A surface O atom (bonded to 3 Zr, and to Cl of the adsorbate; 0.9 Å below the adsorbate-free surface's top heavy atom) beside intact adsorbed ClF3 on ZrO2(-111) (monoclinic, hydroxylated, bridging OH at 4.5 nm⁻²) (surface coverage 0.75 nm⁻²) was studied in r2SCAN+rVV10 (remark: at best metastable, as a reacted form is lower), where its length of the shortest oxygen–zirconium bond equals 2.19 Å, its maximum O–Zr bond length equals 2.49 Å and its O–Cl bond length to the adsorbate equals 1.91 Å.